{"compound": "bare CoSi2(111), ending in a Si-Co-Si trilayer", "system": "ordered monolayer of the carboxylic acid C5H10O2 (R-COOH → RCOO* + ½ H2, R = butyl)", "method": "optB88-vdW on rev-vdW-DF2 geometries", "remark": "this kind of calculation missed its lab check; at one density or more, includes a rearrangement of the surface", "most stable coverage by energy per molecule (among 3.28, 4.1 and 5.47) [molecules/nm²]": 4.10}
{"compound": "bare β-Ga₂O₃(010)", "system": "ordered monolayer of the alcohol C18H38O (R-OH → RO* + H*, R = octadecyl, H* on a surface anion)", "method": "optB88-vdW on rev-vdW-DF2 geometries", "remark": "this kind of calculation missed its lab check; at one density or more, includes a rearrangement of the surface", "most stable coverage by energy per molecule (among 1.46, 2.91 and 4.37) [molecules/nm²]": 1.46}
{"compound": "bare tetragonal SrTiO3(001), SrO-ended", "system": "ordered monolayer of the phosphonic acid C8H19O3P (R-PO(OH)2 → RPO3H* + H*, R = octyl, H* on a surface anion)", "method": "optB88-vdW on rev-vdW-DF2 geometries", "remark": "this kind of calculation missed its lab check; at one density or more, protons moved, so the layer isn't quite the equation's product; at one density or more, includes a rearrangement of the surface", "most stable coverage by energy per molecule (among 2.2, 3.3 and 4.95) [molecules/nm²]": 2.20}
{"compound": "(0001) face of bare rhenium", "system": "ordered monolayer of the carboxylic acid C5H10O2 (R-COOH → RCOO* + ½ H2, R = butyl)", "method": "rev-vdW-DF2", "remark": "this kind of calculation missed its lab check", "most stable coverage by energy per molecule (among 3.81, 4.36 and 5.08) [molecules/nm²]": 4.36}